[r²SCAN] monoclinic ReMoN2O2 in Pc, at a pressure of 4 GPa: electronic density of states near the Fermi level (within about 0.4 eV) = 0.290 states/eV per atom
[MACE-MPA-0 (machine-learned potential)] tetragonal ordered Ta1.5Nb0.5S5 in P4mm: lowest zone-center optical phonon frequency (negative if imaginary) = -94.44 cm⁻¹
[PBEsol] orthorhombic NbWO4 in Cmmm, uniaxially strained by +1.5% along [100], zero transverse strain: avg. NN distance r_NN = 2.003 Å, shortest W–neighbor distance in the first coordination shell = 1.980 Å, first-shell W bond distance (max.) = 2.036 Å
[PBE] rhombohedral Ti3PtS8 in R-3m: arithmetic mean of the Voigt and Reuss shear moduli = 25.53 GPa, VRH-averaged elastic modulus E = 63.99 GPa, C11 = 94.03 GPa, C12 = 26.17 GPa, C13 = 19.92 GPa